Formula  Symmetry  Case  Method  Remark  Result
the reaction CHCHCHCHCCC* → CCHCHCHCCC* + H* on Mo(110)  -  -  rev-vdW-DF2  -  C-H distance in the transition state (breaking bond) 1.55 Å; magnitude of the transition state's imaginary frequency (rigid slab) 1019 cm-1; net Bader charge on the adsorbate in the transition state -2.67 e; zero-point correction to the forward barrier -0.12 eV
amorphous 1:2:1 indium-gallium-zinc oxide  -  O atom (bonded to 2 Ga and 2 Zn at 1.88 to 2.03 Å), sample 1, generated by quenching, no defect introduced  r²SCAN  such values missed their lab check; a learned potential made the glass; the sign means little, as η is near 1  quadrupole coupling C_Q of ¹⁷O -1.97 MHz; field-gradient asymmetry η 0.96
zinc-blende SiGe  F-43m, no. 216  Cu dopant on a Si site, an ordered alloy, charge -2, spin 1/2, about Cs symmetry, nucleus: Si with 4 Ge at 2.41 Å, 5.88 Å from the atom with the most spin, mean of 2 alike  PBEsol on HSE06 geometries  -  net spin on the atom (in its Voronoi cell) 0.035 electrons
Mn_4 on clean monoclinic HfO2(-111)  -  lowest-energy isomer identified, without surface reaction  HSE06+D3(BJ)//r2SCAN+rVV10  the same calculation in r2SCAN+rVV10 missed its lab check  binding energy per atom against free atoms (positive if bound) 1.73 eV; energy to split into adsorbed clusters of 2 and 2 atoms 1.17 eV
decomposition of chemisorbed or physisorbed N(CH3)2 to surface-bound CH3NCH2 and H on Al/Co-terminated CoAl(110)  -  -  r2SCAN+rVV10//rev-vdW-DF2  not checked against measurements; the slab's lower magnetic state isn't used  reaction energy (each species adsorbed separately) -1.00 eV
wurtzite GaN  -  P at an interstitial site  r2SCAN with HSE06 band edges  a lower state may be missing; the guest may have taken a host atom's site  highest stable charge 5 e
substitutional hydrogen on an oxygen site, H_O, in amorphous indium gallium zinc oxide (In:Ga:Zn = 5:1:3)  -  -  HSE06 (relaxed in HSE06)  a learned potential made the glass; not checked against measurements; in r2SCAN it would probably ionise first at some sites  standard deviation over sites of the lowest single-hop barrier (charge +1, H moves among the metals) 0.81 eV; standard deviation over sites of the lowest single-hop barrier (charge +1, from H on metal to a hydroxyl) 0.28 eV
low-density non-crystalline InGaZnO4 (mass density 4.75 g/cm³)  -  Zn atom (bonded to 4 O; 3.51 Å from the defect) at an O vacancy holding one H (charge +1; as H on metal; the missing O was bonded to 1 In and 2 Ga; nearest metals In at 2.0 Å, Ga at 2.7 Å, Ga at 2.9 Å, Zn at 3.2 Å and Zn at 3.3 Å)  LAK on r2SCAN geometries  such values missed their lab check; a learned potential made the glass; includes a lasting rearrangement of the glass  quadrupole coupling C_Q of ⁶⁷Zn 46.9 MHz